Calculated properties

* MgIn3Bi2 (I4_1/amd): r²SCAN+rVV10 energy of formation -0.04 eV/atom